* BiSbTe3 in P2/m, interstitial Mg, an ordered alloy, with the pure elements as reservoirs: HSE06 (remark: an unsure finite-size correction; a lower state may be missing; not checked against measurements) formation energy with the Fermi level at midgap -0.93 eV, equilibrium charge state for a mid-gap Fermi level 2 e, formation energy E_f of the defect with charge +2 for a Fermi level at the top of the valence band -1.56 eV
* nickel silicide NiSi in Pnma, freestanding 1.28 nm thick membrane with (100) surface orientation, made, 20 atomic layers, both faces Si-terminated and cut 0.87 Å above the next Ni layer, with 5.4 Cl atoms/nm² adsorbed in an ordered layer on the top face: PBEsol on rescaled r2SCAN geometries (remark: this method missed its lab check on elements' work functions) average work function of the top and bottom surfaces 4.70 eV